- Pd2PtGe (P4/mmm): r2SCAN mean Bader basin volume (Pd) 14.7 Å³, mean Bader basin volume (Pt) 17.4 Å³, mean Bader basin volume (Ge) 12.9 Å³
- Ag8Au4Bi (Pmm2): r2SCAN states at Fermi level with spin-orbit coupling 0.28 per eV per atom
- K2OsO2(OH)4 (I4/mmm): r2SCAN density 4.41 g/cm³
- CaRhSn2 (Cmcm): r2SCAN shear modulus 38.8 GPa, Young's modulus 99.3 GPa, Poisson ratio 0.28, density 7.11 g/cm³, hydrostatic bulk modulus 73.6 GPa, universal anisotropy index 0.97
- TaVGe (Pnma): r2SCAN plasma frequency 2.89 eV, rms Fermi velocity 3.60 ×10⁵ m/s, resistivity times mean free path 22.7 ×10⁻¹⁶ Ω m², lowest plasma frequency 2.42 eV, highest plasma frequency 3.12 eV, resistivity times mean free path along best axis 20.1 ×10⁻¹⁶ Ω m²
- scandium trialuminide (R-3m): r2SCAN mean Bader basin volume (Sc) 11.7 Å³, mean Bader basin volume (Al) 18.9 Å³
- Rb3VF6 (P-1): HSE06 sizes of the largest moments within atomic spheres (V) 1.55 μB
- Zr5GeSb3 (P63/mcm): r2SCAN volume 21.2 Å³ per atom
- Cs2AuCl5 (I4mm): r2SCAN+rVV10 electron effective mass 3.20 electron masses
- MnCr2IrO8 (Cmmm): r2SCAN+U electrons per atom (filled shells, O 2p) 4.9, band centre from the Fermi level (filled shells, O 2p) -4.07 eV
- LaPt2SnSi (P4/nmm): r2SCAN elastic constant (C11) 191 GPa, elastic constant (C12) 77.3 GPa, elastic constant (C13) 121 GPa, elastic constant (C33) 171 GPa, elastic constant (C44) 51.2 GPa, elastic constant (C66) 34.6 GPa
- yttrium sesquibromide (C2/m): HSE06 calculated band gap 1.17 eV